DFT-HSE06 gives Cs$_{3}$NdAc$_{2}$Te$_{6}$ [#12] (remark: 4f levels left out) a calculated smallest valence-to-conduction band separation at the same k-point of 2.65 eV, a calculated band-gap energy (incl. SOC) of 2.02 eV and a calculated spin-orbit-corrected direct band-gap energy of 2.47 eV.
DFT-r2SCAN gives K2ZnPb [Cmcm] a calculated smallest valence-to-conduction band separation at the same k-point of 0.65 eV and a calculated band-gap energy (incl. SOC) of 0.46 eV.
DFT-HSE06 predicts that DyZn$_{3}$P$_{3}$ [#194] (remark: 4f levels left out) has a calculated smallest valence-to-conduction band separation at the same k-point of 1.96 eV.
DFT-HSE06 predicts that Tl$_{3}$Y$_{2}$BiS$_{6}$ [#12] has a calculated smallest valence-to-conduction band separation at the same k-point of 2.38 eV, a calculated band-gap energy (incl. SOC) of 1.21 eV and a calculated spin-orbit-corrected direct band-gap energy of 2.01 eV.
DFT-HSE06 predicts that KAgBaCl$_{4}$ [#11] has a calculated smallest valence-to-conduction band separation at the same k-point of 4.69 eV and a calculated band-gap energy (incl. SOC) of 4.63 eV.
DFT-HSE06 gives α-MoCl$_{2}$ a calculated smallest valence-to-conduction band separation at the same k-point of 3.61 eV and a calculated band-gap energy (incl. SOC) of 3.57 eV.
DFT-HSE06 gives C$_{6}$H$_{8}$ClNO$_{2}$ [#2] a calculated smallest valence-to-conduction band separation at the same k-point of 4.11 eV and a calculated band-gap energy (incl. SOC) of 3.96 eV.
DFT-HSE06 gives OsTc$_{2}$O$_{8}$ [#164] a calculated smallest valence-to-conduction band separation at the same k-point of 0.57 eV, a calculated band-gap energy (incl. SOC) of 0.51 eV and a calculated spin-orbit-corrected direct band-gap energy of 0.51 eV.
r2SCAN+rVV10 predicts that C$_{9}$H$_{11}$NOS [#2] has a calculated smallest valence-to-conduction band separation at the same k-point of 3.58 eV.
r2SCAN+rVV10 predicts that Cs$_{2}$NdTbTe$_{4}$ [#164] (remark: 4f levels left out) has a calculated smallest valence-to-conduction band separation at the same k-point of 2.20 eV, a calculated band-gap energy (incl. SOC) of 1.24 eV and a calculated spin-orbit-corrected direct band-gap energy of 2.02 eV.
Experimentally, LiTaO3 (R3c) has a smallest direct gap of 4.9 eV (298 K) and a band gap of 4.8 eV. GW (G0W0 from r2SCAN) gives LiTaO$_{3}$ [#62] a calculated smallest valence-to-conduction band separation at the same k-point of 4.65 eV, a quasiparticle weight at the valence band maximum of 0.76, a Z$_{CBM}$ of 0.81, a calculated band-gap energy (incl. SOC) of 4.65 eV and a calculated spin-orbit-corrected direct band-gap energy of 4.65 eV.
DFT-HSE06 gives Cs2RbCdF5 [Immm] a calculated smallest valence-to-conduction band separation at the same k-point of 6.37 eV and a calculated band-gap energy (incl. SOC) of 6.16 eV.